Simulation summary

## Al3N2As [P3m1], (11-20) slab, 9.8 Å slab
PBEsol results
workfunction: 3.9 eV

## W2CoB2 [Immm], (100) surface, 4.7 Å film
PET-OMat-S (machine-learned potential) results
surface energy per unit area: 4.0 J/m^2

## B2 ScAg
PW91 results
DOS near EF (about ±0.4 eV): 0.994 states/eV per atom

## CrSi2-type TaGe2, (0001) slab, 4.5 Å slab
PBEsol results
DOS near EF (about ±0.2 eV): 0.648 states/eV per atom

## CaMgSi [Pnma], (0 0 1) slab, 8.2 Å slab
PBE results
remark: doubtful: it includes the strain energy of another functional's geometry
surface energy per unit area: 0.9 J/m^2

## ScInAlN3 [P3m1], (11-20) surface, 4.7 Å film
revPBE results
workfunction: 4.0 eV

## cubic Ag2O [Pn-3m]
PBE+D3(BJ) results
calculated energy gap between occupied and unoccupied states: 0.026 eV

## YSc3AlN5 [R3m], neutral vacant N site (Va(N)) (site 3 of 5), periodic cell with 30 atoms
PBE results
calculated widest band gap in the vicinity of the Fermi level: 0.520 eV
calculated energy gap between occupied and unoccupied states: 0.000 eV

## ordered AlSe0.75S0.25 [P3m1], Sn at the Al position (Sn(Al)) (site 2 of 4), on 1 of 16 sublattice sites
HSE06 results
remark: doubtful
M_tot per cell: 0.500 μB
maximum atom-resolved spin moment: 0.040 μB

## YLuAl2O6 [R32]
MACE-MPA-0 (machine-learned potential) results
frequency of the highest optical mode at Γ in the computed cell: 753.7 1/cm

## MgCd2S2Se [Cm], neutral vacant Mg site (Va(Mg)), 24-atom supercell, -2.4% in-plane biaxial strain, (11-20)-oriented in the ordered crystal's frame
PBEsol results
remark: doubtful: the moment doesn't fit the electron count, so bands are partly filled on this k-mesh
M_tot per cell: 0.907 μB
maximum atom-resolved spin moment: 0.138 μB

## ScGe2SbSe5 [P3m1], sheet, 2 layers
PBE results
remark: doubtful
workfunction: 6.2 eV